Within HSE06 hybrid DFT, Cl on O's site next to Nb on Zr's site in monoclinic ZrO2 (P21/c) (charge 0, spin 1, on the O site with 3 Zr at a mean 2.09 Å, about C1 symmetry) is found to have a total chlorine spin population of 0.05 electrons, a total niobium spin population of 1.44 electrons, a total oxygen spin population of 0.39 electrons and a total zirconium spin population of 0.12 electrons.